Calculations on ClF₃/a-Si₃N₄ (4.3 NH₂ nm⁻², 4.3 NH nm⁻²) (molecular adsorption, coverage 0.86 nm⁻²) with r2SCAN+rVV10 (remark: one small patch, and a learned potential made the glass; the surface is metastable, as it has a lower form; at best metastable, as a reacted form is lower in r2SCAN+rVV10) yield a shortest bond from adsorbate Cl to surface N of 2.09 Å, a N-H(surf)···F hydrogen bond length (shortest, H···F) of 1.96 Å and a maximum adsorption-induced Cl–F bond length change of 0.177 Å.

Calculations on ClF₃ adsorbed on Si(100)-(2×1) with one NH₂ and one H per dimer, all NH₂ on the same side of the row (molecular adsorption, coverage 0.85 nm⁻²) with r2SCAN+rVV10 (remark: at best metastable, as a reacted form is lower in r2SCAN+rVV10) yield a shortest bond from adsorbate Cl to surface N of 2.05 Å, a N-H(surf)···F hydrogen bond length (shortest, H···F) of 2.01 Å and a maximum adsorption-induced Cl–F bond length change of 0.176 Å.

With r2SCAN+rVV10, we obtain for atomic Cl adsorbed on a free monolayer of h-BN (coverage 0.74 per nm²) a shortest bond from adsorbate Cl to surface N of 2.54 Å.